First-principles data

Ba2AlSiP (P21/m) / DFT (LDA) / cell volume per atom 30.2 A^3/atom
Ga3Al5N8 (P1, No. 1), P1-type order, 58% pairs of dissimilar atoms / DFT-r2SCAN / density 4.394 g/cm³ / average nearest-neighbour interatomic distance 1.896 angstrom / unit-cell parameter a 5.067 angstrom / unit-cell edge length b 5.429 angstrom / unit-cell parameter c 6.267 angstrom
Ag2Sb2MnSe6 (C2/m, No. 12) / DFT-PBEsol / softest optical mode frequency at q = 0 (negative if unstable) 41.53 cm-1
HfTiAg10 (I4/mmm, No. 139), under uniaxial strain of -1% in the [001] direction / DFT-HSE06 / cell volume per atom 17.9 A^3/atom
BaCaRu2O6 (P3m1) / DFT-PBEsol / cell volume per atom 13.8 A^3/atom
Zr4PtCu (I422, No. 97), biaxially strained by -2% in the (100) plane / DFT-PBEsol / near-Fermi-level density of states (DOS, window half-width ≈ 0.2 eV) 1.065 states/eV per atom / E_strain 8.350 meV per atom / average in-plane normal stress (+ tensile, − compressive) -3.520 GPa
CuPt2AgAl4 (Pmmm, No. 47) / DFT (LDA) / near-Fermi-level density of states (DOS, window half-width ≈ 0.2 eV) 0.266 states/eV per atom
Cu9Hg2Ge (P4/mmm, No. 123) / MACE-MPA-0 (machine-learned potential) / B_0 114 GPa